[DFT-r2SCAN] Lu3O2F5 (Pnma): m*_h,a = 0.94 m0
[DFT-r2SCAN] Y3Ag4AsS8 (R-3m, no. 166): hole effective mass m_h* in the (001) plane = 0.49 m0, hole effective mass along the c axis = 0.75 m0
[r2SCAN+rVV10] TaHSeS (R3m, no. 160): hole effective mass m_h* in the (001) plane = 0.64 m0, hole effective mass along the c axis = 1.2 m0
[r2SCAN+rVV10] (CH6N3)(BF4) (R3m, no. 160): hole effective mass m_h* in the (001) plane = 5.1 m0, hole effective mass along the c axis = 4.8 m0
[DFT-r2SCAN] MgRuO4 (P2/c): hole effective mass along b = 4.2 m0, m_h* (11° from c*) = 7.2 m0, hole effective mass at 11° from the a axis = 20 m0
[DFT-r2SCAN] AcInTeO6 (P-31c, no. 163): hole effective mass m_h* in the (001) plane = 5.6 m0, hole effective mass along the c axis = 3.0 m0
[DFT-r2SCAN] Y2Te4SO14 (P-1, no. 2): hole effective mass at 13° from the a axis = 4.5 m0, effective hole mass along a direction 15 degrees from the crystallographic b axis = 7.7 m0, m_h* (13° from c*) = 12 m0
[r2SCAN+rVV10] Li2SrPuBr8 (P-1, no. 2): hole effective mass at 22° from the a axis = 1.8 m0, hole mass m_h at 22 degrees from [1−10] = 8.9 m0, m_h* (18° from c*) = 11 m0
[r2SCAN+U] AgMnRhCl6 (P-31c, no. 163): hole effective mass m_h* in the (001) plane = 3.3 m0, hole effective mass along the c axis = 1.9 m0
[r2SCAN+U] CuCrV4O12 (C2, no. 5): hole effective mass at 4° from the a axis = 15 m0, hole effective mass along b = 19 m0, m_h* (4° from c*) = 36 m0
[DFT-r2SCAN] Li3GaF6 (C2/c): hole effective mass along the c axis = 21 m0
[DFT-r2SCAN] KCoAu3(CN)6 (P312): hole effective mass m_h* in the (001) plane = 6.1 m0, hole effective mass along the c axis = 2.1 m0
[DFT-r2SCAN] HgZr(AsO4)2 (C2/m, no. 12): hole effective mass along b = 2.1 m0, effective hole mass along a direction tilted 9° from the normal to the b–c plane = 2.2 m0, m* of holes at 9° from the c-axis = 7.3 m0
[DFT-r2SCAN] Na14Cd2O9 (P-3, no. 147): hole effective mass m_h* in the (001) plane = 25 m0, hole effective mass along the c axis = 34 m0
[DFT-r2SCAN] CsTaTeO6 (P312, no. 149): hole effective mass m_h* in the (001) plane = 7.1 m0, hole effective mass along the c axis = 2.1 m0
[DFT-r2SCAN] Ba2Cu2Cm2Ti2O11 (P4/mmm, no. 123): hole effective mass m_h* in the (001) plane = 2.0 m0
[r2SCAN+rVV10] UBr2F (R3m, no. 160): hole effective mass m_h* in the (001) plane = 21 m0
[r2SCAN+rVV10] Sr2Ag2US6 (C2/m, no. 12): m* of holes at 7° from the c-axis = 0.40 m0, hole effective mass along b = 1.5 m0, effective hole mass along a direction tilted 7° from the normal to the b–c plane = 2.1 m0
[DFT-r2SCAN] Mg2ZnS3 (Cc): m_h* (6° from c*) = 1.0 m0, hole effective mass along b = 1.5 m0, hole effective mass at 6° from the a axis = 1.6 m0
[r2SCAN+rVV10] AgC5O3NH4S (C2): hole effective mass along b = 4.2 m0, hole mass m_h at 14 degrees from [10−1] = 4.5 m0, hole mass m_h at 19 degrees from [101] = 18 m0
[r2SCAN+rVV10] Tl3POS3 (P63): hole effective mass m_h* in the (001) plane = 2.0 m0, hole effective mass along the c axis = 1.1 m0
[r2SCAN+U] K2UBr4F2 (C2/m): hole effective mass along b = 2.5 m0, hole mass m_h at 29 degrees from [101] = 4.0 m0, hole mass m_h at 10 degrees from [10−1] = 7.7 m0
[r2SCAN+rVV10] CuC4NH3I (P-1, no. 2): hole mass m_h at 7 degrees from [110] = 1.7 m0, hole effective mass at 14° from the a axis = 2.5 m0, hole effective mass perpendicular to the ab plane = 17 m0
[r2SCAN+rVV10] C5H8CuO5 (P2_1/c, no. 14): hole effective mass along b = 31 m0
[r2SCAN+U] V4O3F9 (P1, no. 1): hole mass m_h at 15 degrees from [110] = 4.7 m0, hole mass m_h at 13 degrees from [1−10] = 6.3 m0, hole effective mass perpendicular to the ab plane = 29 m0
[r2SCAN+rVV10] CH3Br (Cmc2_1, no. 36): hole effective mass along b = 2.4 m0, hole effective mass along the c axis = 3.0 m0, m*_h,a = 8.4 m0
[r2SCAN+rVV10] KLi(NH2)2 (Pnma): hole effective mass along b = 0.85 m0, hole effective mass along the c axis = 20 m0
[r2SCAN+rVV10] Cs3Rb2CuSb2 (R-3m, no. 166): hole effective mass m_h* in the (001) plane = 1.1 m0, hole effective mass along the c axis = 0.78 m0
[r2SCAN+U+rVV10] Mg2CoBr6 (P-31m): hole effective mass m_h* in the (001) plane = 6.4 m0, hole effective mass along the c axis = 13 m0
[r2SCAN+rVV10] C11H12O2S2 (P2_1, no. 4): hole effective mass along b = 2.5 m0, m*_h,a = 32 m0
[DFT-r2SCAN] SrCrO4 (P21/c): effective hole mass along a direction tilted 9° from the normal to the b–c plane = 5.3 m0, hole effective mass along b = 5.7 m0, m* of holes at 9° from the c-axis = 15 m0
[r2SCAN+rVV10] C8H4N8Tl2 (C2/c, no. 15): m_h* (15° from c*) = 3.0 m0, hole effective mass along b = 3.9 m0, hole effective mass at 15° from the a axis = 16 m0